Crystal, Space group, System, Functional, Remark, ¹⁷O A-tensor eigenvalue of smallest magnitude [MHz], Intermediate-magnitude principal value of the ¹⁷O hyperfine tensor [MHz], Principal component of A(¹⁷O) with the largest absolute value [MHz], A_iso^core(¹⁷O) [MHz]
α-quartz SiO2, P3221, "S-for-O substitution (S_O), charge +1, spin 1/2, about C1 symmetry, nucleus: O with 2 Si at 1.58 to 1.63 Å, 3.01 Å from the atom with the most spin", HSE, -, 2.84, 2.98, -13.0, 4.24
monoclinic HfO2, -, "Mg-for-Hf substitution (Mg_Hf), charge -1, spin 1/2, about C1 symmetry, nucleus: O with 3 Hf at 2.04 to 2.18 Å, 2.71 Å from the atom with the most spin", HSE, this charge is never the stable one, -2.10, -2.47, -26.6, 6.67
InGaZnO4, P2/m, "Al on Ga's site next to a vacancy of Ga, Ga and Zn ordered in rows, charge -2, spin 1/2, about Cs symmetry, nucleus: O with 1 Al at 1.81 Å and 2 Zn at 1.90 Å, 2.57 Å from the atom with the most spin", HSE, -, -5.43, -5.60, -77.3, 20.2
α-Al2O3, -, "H–C defect pair (H_i–C_O), charge 0, spin 1/2, about C1 symmetry, nucleus: O with 4 Al at 1.84 to 2.04 Å, 2.59 Å from the atom with the most spin", HSE, -, -17.0, -17.1, -38.0, 5.19